First-principles data

[r²SCAN] monoclinic NaMo2P4H (space group P2_1/m, no. 11): high-frequency relative permittivity = 16.93